Formula; Case; Theory; Remark; ⁷³Ge Fermi contact hyperfine interaction [MHz]; Anisotropic ⁷³Ge hyperfine coupling constant b (A∥ = a + 2b) [MHz]
Ge; Pt at a substitutional site, at the measured lattice, charge -1, spin 1/2, about Cs symmetry, nucleus: Ge with 4 Ge at 2.44 to 2.46 Å, 3.87 Å from the atom with the most spin, mean of 2 alike; r²SCAN on HSE06 geometries; "sensitive to the k-mesh; rough, as it's sensitive to the k-mesh; the isotropic part lacks core polarization"; -14.2; -1.17